pristine (101) facet of anatase TiO₂, S atom (bonded to H and C, and to Ti of the surface) of intact adsorbed MeSH, at a coverage of 0.86/nm²
functional: r²SCAN ΔSCF on r²SCAN+rVV10 geometries
remark: its lab check passed, but had no case like this
BE(S 2p3/2) relative to E_vac of the surface prior to adsorption (single-line experimental calibration): 169.25 eV

Al₂SiO₅ film on the GaN(0001) substrate, added S atom (bonded to 3 Ga at 2.23 to 2.26 Å; 0.6 Å into the GaN from the interface at the N face (000-1) of GaN) at an N dangling bond (backed by three Ga) with S in place of the N (charge +1; spin moment 1 μB; 0.6 Å into the GaN from the interface at the N face (000-1) of GaN) in a stack
functional: HSE06 ΔSCF
remark: atoms' shifts narrowly missed their lab check; one small model of the interface; the mean of any spin-split line; its carriers may lie in a trap of the stack's own
S 2p3/2 line position on the binding-energy scale (GaN VBM at zero, calibrated to one measured line): 160.45 eV